| Crystal | Symmetry | System | Method | Work function [eV] |
|---|---|---|---|---|
| TiFe$_{2}$Si | Fm-3m, #225 | (110) face, 8.0 Å thick film | BEEF-vdW | 4.56 |
| MgYPd | Pnma, #62 | (001) face, 8.6 Å thick film | DFT (PBEsol) | 3.14 |
| Ti$_{4}$CuBi$_{2}$ | I4/mcm, #140 | (101) face, 6.5 Å thick film | hybrid DFT (HSE06) | 3.74 |
| SrAgZn$_{2}$In | Imm2, #44 | (100) face, 4.3 Å thick film | DFT (r2SCAN) | 3.42 |
| NiSnBi | R-3m, #166 | (11-20) face, 8.5 Å thick film | hybrid DFT (HSE06) | 4.41 |
| Sc$_{3}$BC$_{3}$ | P4/mmm, #123 | (110) face, 4.7 Å thick film | DFT (LDA) | 3.96 |
| Hf2NbMoC4 | R3m | (11-20) surface, 4.8 Å film | DFT (r2SCAN) | 3.82 |
| CaAu2In2 | I4/mmm | (100) surface, 6.5 Å film | r2SCAN+D3(BJ)-ATM | 3.81 |